Computed values

Crystal, Symmetry, Case, Theory, Remark, Result
InBi3Sb2Te9, -, "neutral Te-site vacancy (site 2 of 9) in a sheet, 30-atom cell", MS1, doubtful, ionization energy 4.59 eV
Sc2Pd3PtZn3, Cm, -, r2SCAN meta-GGA, -, density of states within about 0.4 eV of the Fermi level 0.330 states/eV per atom; energy of mixing from Sc2Pt4Zn3 and Sc2Pd4Zn3 in the C2/m structure -10.28 meV/atom
Cd8STe7, Amm2, "neutral Cd vacancy (site 1 of 4), 32-atom cell, from the pure elements", PET-OMAD-S (machine-learned potential), -, formation energy 2.28 eV
Ir5Ru4, No. 139, -, DFT (PBEsol), without LO-TO splitting, highest zone-center phonon frequency 243 cm-1